First-principles data

DFT-HSE06 predicts that Sr3RhO6 (space group R-3) has a calculated direct band gap of 1.67 eV.
r2SCAN + SOC gives Ba4HfO12Ru3 (space group #166) a MAE/V of -6.26 MJ/m³ and an E_MAE of -5.5 meV per magnetic atom.
r2SCAN+rVV10 predicts that C10H8AgClN2 (space group #15) has an electron effective mass along c of 5.2 m₀, an electron effective mass m* parallel to the reciprocal axis a* of 19 m₀ and a m_e* along b of 43 m₀.
DFT-r2SCAN gives DyNiSb2 (space group #129) a dysprosium 5d occupation number per atom of 2.3, an E_F-referenced center of mass of the occupied Dy 5d partial DOS of -2.90 eV, a nickel 3d occupation number per atom of 9.0, an E_F-referenced center of mass of the occupied Ni 3d partial DOS of -1.84 eV, an antimony 5s occupation number per atom of 1.6 and an E_F-referenced center of mass of the occupied Sb 5s partial DOS of -9.77 eV.